Computed values

DFT (r2SCAN) predicts that Sr$_{6}$Ir$_{3}$ZnCd$_{2}$ (Cm, no. 8) has a longitudinal acoustic velocity (polycrystalline average) of 2.521 km/s, a transverse sound velocity v$_{t}$ of the polycrystalline aggregate of 1.206 km/s and a θ$_{D}$ from the mean sound velocity of 123.5 K.